Task: estimate the LAK on r2SCAN geometries result for an O atom (bonded to 1 In and 2 Zn; 2.63 Å from the defect) at an O vacancy (charge +2; the missing O was bonded to 1 In and 2 Ga; nearest metals Ga at 2.4 Å, In at 2.5 Å, Ga at 2.5 Å, Zn at 2.9 Å and Zn at 3.3 Å) in amorphous In-Ga-Zn-O (In:Ga:Zn = 1:3:2) (remark: such values missed their lab check; a learned potential made the glass).
Answer: ¹⁷O quadrupolar coupling constant C_Q 4.18 MHz

Q: What does ωB97M-V//r2SCAN+rVV10 give for the reaction Ni* + 2 F* + 2 pyridine(g) → Ni vacancy + NiF2(py)2(g) (py = pyridine) at a top Ni atom (originally bonded to 5 F) on (110) NiF$_2$ (1.20 nm² supercell) (remark: not checked against measurements; a structure isn't fully relaxed; another spin state is close in energy)?
A: The overall energy of reaction per atom etched is 3.03 eV.